Calculated properties

When Ba-doped polar orthorhombic ZrO<sub>2</sub> (Pca2₁) with Ba on 3.12% of cation sites and charge-compensating vacancies on 1.56% of O sites (in-plane lattice fixed to the polar phase's (111) plane at -2% biaxial strain, most stable orientation of this phase, one Zr<sub>31</sub>BaO<sub>63</sub> special quasirandom structure) is calculated with r²SCAN+rVV10, the mean Bader charge on Ba atoms is 1.52 e, the mean Bader charge on Zr atoms is 2.68 e and the mean Bader charge on O atoms is -1.34 e.
When monoclinic (P21/c) HfO2 with Ba on 3.12% of the cation sites and compensating vacancies on 1.56% of the O sites (clamped to the polar phase's (001) plane at +1% biaxial strain, in its own lowest orientation, one quasi-random Hf31BaO63 cell) is calculated with r²SCAN+rVV10, the mean Bader charge on Ba atoms is 1.54 e, the mean Bader charge on Hf atoms is 2.72 e and the mean Bader charge on O atoms is -1.36 e.